Calculated properties

Crystal; Space group; Case; Method; Remark; Result; experiment
orthorhombic BeCd3S2Te2; Fmm2; -; PET-OMAD-S (machine-learned potential); -; bulk modulus 53 GPa; -
ZnCdC2N4; R-3m; 1 + 1 superlattice; PET-OMat-S (machine-learned potential); -; bulk modulus 95 GPa; -
trigonal PbCdSSe; P3m1; -; GGA-PBEsol; without LO-TO splitting; top optical phonon 293 cm⁻¹; -
hexagonal HfWS2Te2; P-6m2; -; rVV10; -; energy of formation -0.7 eV per atom; -
Cs3Au2Br; Immm; -; GGA-PBEsol; -; mean electron mass 0.48 electron masses; -
Mg2Ge2PBi3; C2; +2.25% shear strain between [001] and [010]; M11; doubtful; calculated smallest direct gap 3.821 eV; -
RuPd2NiGe2; P-4m2; -; r2SCAN+rVV10; -; volume 14 Å³ per atom; -
monoclinic ordered BaGa2Se0.5S1.5Te2; Pm; -; PET-MAD-S 1.6 (machine-learned potential); -; "transverse speed of sound in a polycrystal 1.832 km/s; elastic Debye temperature 191.6 K"; -
tetragonal VHfCN; I-4m2; -; MACE-MPA-0 (machine-learned potential); without LO-TO splitting; top optical phonon 669 cm⁻¹; -
orthorhombic Sb4GaP4As; Imm2; -; HSE12s; -; calculated band gap 0.0 eV; -
damiaoite (PtIn2); -; -2.4% biaxial strain in the (111) plane; r2SCAN-L; -; "density of states within about 0.2 eV of the Fermi level 0.386 states/eV per atom; mean Fermi velocity 11.07 10⁵ m/s; energy relative to the unstrained cell 12.03 meV/atom; mean in-plane stress, positive in tension -3.135 GPa"; -
Pd2Ag2Zn; I4/mmm; -; HSE; -; volume 16 Å³ per atom; -
TiRhIr2Al8; P4/mmm; -; GGA-PBEsol; -; "lowest optical phonon at the zone centre (negative if imaginary) 46.04 cm⁻¹; resistivity from phonons at 300 K (in the basal plane) 75.26 μΩ cm; resistivity from phonons at 300 K (along c) 68.18 μΩ cm; electron-phonon coupling constant λ 0.542; electrons' mean free path at 300 K 5.062 nm"; -
tetragonal ordered Sc0.25In0.25Al0.5N; P-4m2; -; GGA-PBEsol; without LO-TO splitting; top optical phonon 737 cm⁻¹; -
tetragonal ordered Sn0.875Si0.125; I-42m; -; PET-OMAD-S (machine-learned potential); -; energy of formation 0.1 eV per atom; -
monoclinic ZrO2; P21/c; at 5 GPa; HSE03; -; calculated band gap 5.1 eV; ZrO2 (monoclinic, P21/c) at ambient pressure: band gap 5.83 eV (direct)
Pd2AgS3; P-3m1; -; MACE-MPA-0 (machine-learned potential); -; volume 19 Å³ per atom; -
cubic ordered Hf0.5Ti0.5Mn2; F-43m; -; mBEEF; doubtful; "density of states within about 0.2 eV of the Fermi level 0.777 states/eV per atom; spin polarisation near the Fermi level 30.19 %; largest spin moment on one atom 1.307 μB"; -
tetragonal Mg3Cu2In; P4/mmm; -; GGA-PBEsol; -; "lowest optical phonon at the zone centre (negative if imaginary) 64.94 cm⁻¹; resistivity from phonons at 300 K (in the basal plane) 5.430 μΩ cm; resistivity from phonons at 300 K (along c) 7.100 μΩ cm; electron-phonon coupling constant λ 0.325; electrons' mean free path at 300 K 16.66 nm"; -
tetragonal RbKMgCl4; I4mm; -; GGA-PBEsol; -; static permittivity 10; -
rhombohedral CaAl2S4; R-3m; +4.5% shear strain between [1-100] and [0001]; r2SCAN+D3(BJ); -; "energy relative to the unstrained cell 2.187 meV/atom; shear stress 0.729 GPa"; -
orthorhombic Al2NP; Pmc21; -; GGA-PBEsol; -; volume 15 Å³ per atom; -
tetragonal Ag2Cu2TiTe4; I-42m; +1.5% biaxial strain in the (001) plane, other dimensions held; r²SCAN; -; "energy relative to the unstrained cell 3.581 meV/atom; mean in-plane stress, positive in tension 1.385 GPa"; -
orthorhombic ordered Mg0.25Zn0.25Cd0.5Te; Amm2; -; r²SCAN; -; mean distance from Cd to its 4 nearest neighbours 2.832 Å; -
rhombohedral ordered Ge0.7Si0.3; R3m; -; GFN1-xTB (tight binding); -; volume 24 Å³ per atom; -
CaRh2O6; P-31m; -; r²SCAN; "doubtful; without LO-TO splitting"; top optical phonon 644 cm⁻¹; -
monoclinic Tl2ZrCl4IBr; Cm; -; GGA-PBEsol; -; "transverse speed of sound in a polycrystal 0.849 km/s; elastic Debye temperature 90.90 K"; -
tetragonal Cu3AsSe4; I-42m; +3% shear strain between [110] and [001]; MS-B86bl; -; density of states within about 0.2 eV of the Fermi level 0.267 states/eV per atom; -
tetragonal TaRu2Cu; I-4m2; -; GGA-PBEsol; -; bulk modulus 264 GPa; -
rhombohedral LaPd2Si; R-3m; on the lattice of LaPd2Ga; TM; -; "density of states within about 0.2 eV of the Fermi level 0.626 states/eV per atom; mean Fermi velocity 4.871 10⁵ m/s"; -
rhombohedral Ba2SrLu4O9; R3; -; MACE-MPA-0 (machine-learned potential); -; energy of formation -3.4 eV per atom; -
tetragonal HfRu2Si2; I4/mmm; -; SCAN; doubtful: it includes the strain energy of another functional's geometry; energy of formation -0.8 eV per atom; -